Calculated properties

Within PBE, ScZr₃Si₄ (Imm2, no. 44) (+2% biaxial strain in the (001) plane) is found to have an a of 3.877 angstrom, a cell length b of 7.651 angstrom, a unit-cell edge length c of 9.874 angstrom, a crystal density of 4.886 g/cc, a mean nearest-neighbor separation of 2.615 angstrom and a smallest first-neighbour distance of scandium of 2.732 angstrom.